{"compound": "a-InGaZnO₄ obtained at a quenching rate of 3 K ps⁻¹", "system": "Ga atom (neighbours O at 1.76, 1.79 and 1.81 Å; nearest metal Zn at 3.10 Å; 2.25 Å from the defect) at an O vacancy (charge +2; the missing O was bonded to 1 In and 2 Ga; nearest metals Ga at 2.2 Å, In at 2.5 Å, Ga at 2.7 Å, Ga at 3.2 Å and In at 3.7 Å)", "method": "HSE06 on r2SCAN geometries", "remark": "such values missed their lab check; a learned potential made the glass; includes a lasting rearrangement of the glass", "gallium-71 quadrupolar coupling C_Q [MHz]": 65.5, "quadrupolar asymmetry parameter ηQ": 0.37}